{"formula": "aqueous [Ce(C2H5O7P2)(OH)(H2O)4]", "case": "dodecahedral, singlet, ligand bound by 3 phosphoryl O, protonated at alcohol O and phosphoryl O; ligand, in any protonation state: 1-hydroxyethane-1,1-diphosphonate", "xc": "ωB97M-V/SMD//B3LYP-D4 with no outer waters", "Ce charge in Knizia's intrinsic atomic orbital scheme [e]": 1.33, "intrinsic atomic orbital charge on the 1-hydroxyethane-1,1-diphosphonate ligand [e]": -1.79, "mean IAO fragment charge per aquo ligand [e]": 0.18, "OH ligand charge (IAO) [e]": -0.26, "maximum hydrogen IAO charge [e]": 0.435}